| compound | system | theory | remark | result |
|---|---|---|---|---|
| Si(111), with one H on each top Si atom | etch step (*Si)SiH(OH)2 + HF(g) → *SiH + SiHF(OH)2(g) (HF breaking the last Si-Si back bond), 1.15 nm² cell | transition-state theory on r2SCAN+rVV10 | this method missed its lab check on barriers | log₁₀ of the barrier-crossing rate (s⁻¹ per free site) from the gas phase at 25 °C and 1 Torr -13.7; log₁₀ of the barrier-crossing rate (s⁻¹ per free site) from the gas phase at 250 °C and 1 Torr -6.9; log₁₀ of the barrier-crossing rate (s⁻¹ per free site) from the gas phase at 600 °C and 1 Torr -3.2; log10 k (k in s⁻¹, reaction from the adsorbed state, 25 °C) -11.2; log10 k (k in s⁻¹, reaction from the adsorbed state, 250 °C) -1.1; log10 k (k in s⁻¹, reaction from the adsorbed state, 600 °C) 4.3 |
| α-cristobalite SiO2(101) with single silanols (one OH per surface Si) at 4.9 per nm² | reaction O-BCl2* + H2O → O-BCl(OH)* + HCl (co-reactant's ligand exchange; following O-H* + BCl3 → O-BCl2* + HCl; the grafted B is bonded to one O of the surface), 1.63 nm² surface cell | transition-state theory on RPBE//r2SCAN+rVV10 | r2SCAN+rVV10 missed its lab check on barriers | log10 r (r in s⁻¹ per free site), from the gas phase at 1 Torr and 100 °C 0.2; log10 r (r in s⁻¹ per free site), from the gas phase at 1 Torr and 200 °C 0.2; log10 r (r in s⁻¹ per free site), from the gas phase at 1 Torr and 300 °C 0.2; log10 r (r in s⁻¹ per free site), from the gas phase at 1 Torr and 400 °C 0.3; log10 of the surface reaction rate constant in s⁻¹, starting from the adsorbed state, at 100 °C 7.7; log10 of the surface reaction rate constant in s⁻¹, starting from the adsorbed state, at 200 °C 8.6 |
| mono-Cl-terminated Ge(100)-(2×1) (one Cl bonded to each dimer atom) | etch step Cl2(g) → Cl (on its neighbour Ge) + Cl (on the site's own Ge), with the surface's Ge-Ge (the named bond) parted (the first reaction of Cl2 near the Ge-Ge back bond of (*Ge)2GeCl2; once the site has reacted with 1 Cl2), 1.28 nm² surface cell | transition-state theory on RPBE//r2SCAN+rVV10 | r2SCAN+rVV10 missed its lab check on barriers; another bond may react more easily; includes the strain of a crowded layer | log10 r (r in s⁻¹ per free site) from the gas phase at 1 Torr, 25 °C -14.9; log10 r (r in s⁻¹ per free site) from the gas phase at 1 Torr, 250 °C -7.3; log10 r (r in s⁻¹ per free site) from the gas phase at 1 Torr, 600 °C -3.2 |
| GaN(10-10) surface with one terminal Ga-F bond per top-layer Ga and one terminal N-H bond per top-layer N | etch step *NH + HCl(g) → Cl (on 1 Ga) + *NH-H (HCl splitting its H-Cl bond), 0.99 nm² surface cell | transition-state theory on r2SCAN+rVV10 | not checked against measurements | log₁₀ of the barrier-crossing rate (s⁻¹ per free site) from the gas phase at 25 °C and 1 Torr -20.7; log₁₀ of the barrier-crossing rate (s⁻¹ per free site) from the gas phase at 250 °C and 1 Torr -10.8; log₁₀ of the barrier-crossing rate (s⁻¹ per free site) from the gas phase at 600 °C and 1 Torr -5.5; log10 k (k in s⁻¹, reaction from the adsorbed state, 25 °C) -19.3; log10 k (k in s⁻¹, reaction from the adsorbed state, 250 °C) -6.1; log10 k (k in s⁻¹, reaction from the adsorbed state, 600 °C) 0.9 |
| Si(001)-(2×1):H surface, apart from the reacting sites | reaction SiHCl3(g) → SiCl3* + H* (dissociative adsorption; SiCl3 goes to the Si atom and H to the Ge atom) at the two atoms of one dimer (bare Si and bare Ge), 2.36 nm² surface cell | transition-state theory on HSE06-D3(BJ)//r2SCAN+rVV10 | r2SCAN+rVV10 missed its lab check on barriers | log10 r (r in s⁻¹ per free site), from the gas phase at 1 Torr and 400 °C 0.4; log10 r (r in s⁻¹ per free site), from the gas phase at 1 Torr and 600 °C 0.6; log10 r (r in s⁻¹ per free site), from the gas phase at 1 Torr and 800 °C 0.8; log10 r (r in s⁻¹ per free site), from the gas phase at 1 Torr and 1000 °C 1.0; log10 of the surface reaction rate constant in s⁻¹, starting from the adsorbed state, at 400 °C 7.7; log10 of the surface reaction rate constant in s⁻¹, starting from the adsorbed state, at 600 °C 8.7 |
| α-AlF3(01-12) with an added AlF3 monomer | ligand transfer F* + BCl3 → Cl* + BFCl2, which hands Cl to the added Al atom (originally bonded to 5 F), 1.92 nm² surface cell | transition-state theory on r2SCAN+rVV10 | this method missed its lab check on barriers; a higher saddle may lie on the way; much of the barrier may be the way back from a partly reacted state; the barrier may be largely the molecule's release from another site | log10 r (r in s⁻¹ per free site) from the gas phase at 1 Torr, 150 °C -1.7; log10 r (r in s⁻¹ per free site) from the gas phase at 1 Torr, 250 °C -1.1; log10 r (r in s⁻¹ per free site) from the gas phase at 1 Torr, 350 °C -0.8; log10 of the surface reaction rate constant in s⁻¹ at 150 °C, from the adsorbed state -1.2; log10 of the surface reaction rate constant in s⁻¹ at 250 °C, from the adsorbed state 1.6; log10 of the surface reaction rate constant in s⁻¹ at 350 °C, from the adsorbed state 3.4 |
| NH2/NH-terminated β-Si3N4(0001) (6.0 and 6.0 nm⁻², respectively) | reaction N-SiH2Cl* + NH2 → N-SiHCl* + NH3 (hydrogen abstraction by a radical; following N-H* + SiH2Cl2 → N-SiH2Cl* + HCl; the grafted Si is bonded to one NH of the surface), 1.50 nm² supercell | transition-state theory on HSE06-D3(BJ)//r2SCAN+rVV10 with a ωB97M-V cluster correction | not checked against measurements | log10 of the barrier-crossing rate in s⁻¹ per vacant site from the gas phase at 100 °C and 1 Torr 2.4; log10 of the barrier-crossing rate in s⁻¹ per vacant site from the gas phase at 200 °C and 1 Torr 2.6; log10 of the barrier-crossing rate in s⁻¹ per vacant site from the gas phase at 300 °C and 1 Torr 2.8; log10 of the barrier-crossing rate in s⁻¹ per vacant site from the gas phase at 400 °C and 1 Torr 2.9; base-10 logarithm of the forward reaction rate constant (s⁻¹) from the adsorbed complex at 100 °C 9.1; base-10 logarithm of the forward reaction rate constant (s⁻¹) from the adsorbed complex at 200 °C 9.7 |
| clean anatase TiO2(101) | etch step CH3F(g) → CH3 (on 1 O) + F (on 1 Ti) (CH3F breaking its C-F bond), 1.16 nm² surface cell | transition-state theory on RPBE//r2SCAN+rVV10 | not checked against measurements | log10 r (r in s⁻¹ per free site) from the gas phase at 1 Torr, 25 °C -29.0; log10 r (r in s⁻¹ per free site) from the gas phase at 1 Torr, 250 °C -15.9; log10 r (r in s⁻¹ per free site) from the gas phase at 1 Torr, 600 °C -8.7 |